First-principles data

Compound  Symmetry  Theory  Result
ordered Ba0.8Sr0.2S  Immm, No. 71  r²SCAN+rVV10  average Ba vibrational frequency ωav 92 cm-1; average Sr vibrational frequency ωav 108 cm-1; average S vibrational frequency ωav 181 cm-1
matlockite-type SrClF  P4/nmm  DFT (r2SCAN)  average Sr vibrational frequency ωav 131 cm-1; average Cl vibrational frequency ωav 153 cm-1; average F vibrational frequency ωav 259 cm-1
beta-MgPd3  Pm-3m, No. 221  DFT (r2SCAN)  average Mg vibrational frequency ωav 234 cm-1; average Pd vibrational frequency ωav 131 cm-1
KNaTiO3  C2/c, No. 15  DFT (r2SCAN)  average K vibrational frequency ωav 120 cm-1; average Na vibrational frequency ωav 230 cm-1; average Ti vibrational frequency ωav 356 cm-1; average O vibrational frequency ωav 407 cm-1